Calculated properties

Within HSE06, AuPdYb2Sb2 (P-4m2) is found to have an E_f of -0.91 eV/atom.

Within LDA, L21 SnCuNi2 is found to have a lowest Γ-point phonon frequency excluding acoustic modes (imaginary reported as negative) of 164.8 cm⁻¹.

Within MACE-MPA-0+D3(BJ) (machine-learned potential), C4H5NO4Se (P-1) is found to have an average volume per atom of 11.3 Å³/atom.

Within optPBE-vdW, C3Ge12Si (R3m) (remark: doubtful: it includes the strain energy of another functional's geometry) is found to have an E_f of 0.45 eV/atom.

Within rVV10, NbZrS4 (P2/m) is found to have a D(E) averaged from about 0.2 eV below to about 0.2 eV above EF of 0.450 states/eV per atom.

Within PET-MAD-S 1.6 (machine-learned potential), PbSnSeTe (Pmmm) (pressurized to 2 GPa) is found to have an average volume per atom of 30.0 Å³/atom.

Within revTPSS, Sr2SnBr8 (C2/m) is found to have a calculated E_gap of 1.12 eV.

Within r²SCAN, HgPbSe2 (C2/m) is found to have a cell parameter a of 13.95 angstrom, a b of 4.208 angstrom, a lattice parameter c of 7.295 angstrom, a ρ_calc of 8.867 g cm⁻³, an average nearest-neighbor distance ⟨dNN⟩ of 2.930 angstrom and a conventional-cell β of 98.43 deg.